Simulation summary

Q: What does GGA-PBE give for AlB4P5 (space group Cm) (remark: doubtful)?
A: The reciprocal of the direction-averaged inverse hole effective mass is 0.352 m_0.

Task: estimate the DFT-LDA result for 1T-SSeSn (+1% equibiaxial strain in (0001)).
Answer: reciprocal of the direction-averaged inverse hole effective mass 0.565 m_0

Task: estimate the r2SCAN meta-GGA result for O$_{6}$Si$_{2}$Ti (space group C2) (+2% equibiaxial strain in (100)).
Answer: reciprocal of the direction-averaged inverse hole effective mass 2.575 m_0

Task: estimate the GGA-PBE result for Mg4CdS5 (space group R3m).
Answer: reciprocal of the direction-averaged inverse hole effective mass 0.638 m_0

Q: What does r2SCAN+rVV10 give for Pb2HfTiO6 (space group P4/mmm)?
A: The reciprocal of the direction-averaged inverse hole effective mass is 0.455 m_0.

Task: estimate the SCAN result for N$_{3}$Sc$_{2}$Y (space group P2$_{1}$/m).
Answer: reciprocal of the direction-averaged inverse hole effective mass 0.362 m_0

Q: What does GGA-PBEsol give for ScLaBiFeO6 (space group R3) (+2.4% biaxial strain in the (0001) plane) (remark: doubtful)?
A: The reciprocal of the direction-averaged inverse hole effective mass is 6.401 m_0.

Q: What does DFT-LDA give for As$_{2}$PbS$_{4}$ (space group Pnma) (at 4 GPa)?
A: The reciprocal of the direction-averaged inverse hole effective mass is 0.615 m_0.

Task: estimate the vdW-DF-C09 result for Al$_{5}$As$_{7}$GaIn (space group Cm) (under uniaxial strain of +2% in the [010] direction, other dimensions fixed).
Answer: reciprocal of the direction-averaged inverse hole effective mass 0.186 m_0

Q: What does r2SCAN meta-GGA give for Dion–Jacobson layered perovskite CsLaNb$_{2}$O$_{7}$ (-2% axial strain in the [100] direction)?
A: The reciprocal of the direction-averaged inverse hole effective mass is 1.488 m_0.

Q: What does rev-vdW-DF2 give for PbSSeSn (space group Amm2) (-1% axial strain in the [100] direction)?
A: The reciprocal of the direction-averaged inverse hole effective mass is 0.141 m_0, the strain energy E$_{s}$ is 0.465 meV atom⁻¹ and the uniaxial stress σ (positive in tension) is -0.541 GPa.

Task: estimate the r2SCAN meta-GGA result for AlGa2P3 (space group I-4m2).
Answer: reciprocal of the direction-averaged inverse hole effective mass 0.273 m_0